First-principles data

TS2 (Al(OH)2(H2O)-SbH2 + HCl, Al–Sb cleavage, AlSb cluster model, aq.), 3 further explicit waters, etchant at 1 mol/L, its parts already together, a path on which the metal first binds the new group; at this point: Al-Sb breaks by ωB97M-V/SMD//B3LYP-D4 => WBI of the Al–Sb bond to the leaving group 0.30